{"formula": "manganese hafnium nitride (MnHfN2)", "sg": "I41/amd", "xc": "r2SCAN", "density [g/cm³]": 9.64, "cohesive energy [eV/atom]": 6.12, "states at Fermi level [per eV per atom]": 0.166}